- Hf$_{2}$TiO$_{6}$ [P4$_{2}$/mnm, #136], (001) face, 14.0 Å film: DFT-HSE06 VBM depth below vacuum 5.5 eV
- RbScS$_{2}$ [R$\bar{3}$m, #166], (11$\bar{2}$0) face, 7.6 Å film: WC VBM depth below vacuum 4.2 eV